Computed values

crystal  symmetry  case  theory  remark  result
Cs4TiVF10  C2/m  -  r2SCAN  -  total magnetic moment per atom 0.19 μB/atom
Cu2HgSnTe4  I-42m, No. 121  -  r2SCAN  -  enthalpy of formation -0.19 eV per atom
Y4FeZn3  P4/mmm, No. 123  -  r2SCAN  -  mean atomic volume 22.3 Å³/atom
CoPdSi4  P4/mmm, No. 123  -  r2SCAN  -  a-axis length 3.792 Å; unit-cell edge length c 5.849 Å; mass per unit volume 5.484 g/cm³; average nearest-neighbor distance 2.338 Å
Co2MnGa  P4/mmm, No. 123  initially P4/mmm, polymorph 1  r2SCAN  -  mean atomic volume 11.7 Å³/atom
InGa3Sb3As  R3m, No. 160  -3% [11-20] uniaxial strain  PET-OMat-S (machine-learned potential)  -  energy difference ΔE with respect to the unstrained lattice 6.410 meV/atom; tension-positive uniaxial stress -2.290 GPa
Ta2In  I4/mmm, No. 139  -  r2SCAN  -  electronic DOS in a window of about ±0.2 eV centered on the Fermi energy 0.657 states/eV per atom; mean Fermi speed 4.271 10⁵ m/s; Voigt–Reuss–Hill shear modulus 75.47 GPa; VRH Young's modulus 194.7 GPa; single-crystal elastic constant C11 220.1 GPa; single-crystal elastic constant C12 165.5 GPa
Nb2V3Mo  R-3m, No. 166  keeping the Nb2Cr3Mo lattice  HISS  -  computed E_gap 0.00 eV
RuGaO3  R-3  -  r2SCAN  doubtful: it includes the strain energy of another functional's geometry  enthalpy of formation -1.46 eV per atom
Mg4Ge3Se5Te2  R3m, No. 160  ε_biax = -2% in the (0001) plane  r2SCAN  -  harmonic mean of the directional hole effective masses 0.841 m_e; energy difference ΔE with respect to the unstrained lattice 7.215 meV/atom; average in-plane stress (tensile positive) -2.547 GPa
CoPt3Ti3Al  C222  -  MACE-MPA-0 (machine-learned potential)  -  Voigt–Reuss–Hill shear modulus 47.76 GPa; VRH Young's modulus 130.9 GPa; Poisson's ratio νH in the Hill approximation 0.371; longitudinal sound velocity vl (polycrystalline) 4.532 km/s; shear sound speed (polycrystalline) 2.055 km/s; ΘD (elastic) 280.0 K
GaAl2N2As  P3m1  +1.5% biaxial strain in the (10-10) plane  PBEsol  -  computed E_gap 0.00 eV